| compound | case | method | remark | lowest principal value of the elastic dipole (positive if it expands the crystal) (charge +3, Fermi level at the valence band top) [eV] | middle principal value of the elastic dipole (positive if it expands the crystal) (charge +3, Fermi level at the valence band top) [eV] | highest principal value of the elastic dipole (positive if it expands the crystal) (charge +3, Fermi level at the valence band top) [eV] |
|---|---|---|---|---|---|---|
| ferroelectric orthorhombic hafnium dioxide | (C_O + Ta_Hf) complex, in its lowest form at each charge | DD-r2SCAN | not checked against measurements | -1.5 | 7.3 | 10.9 |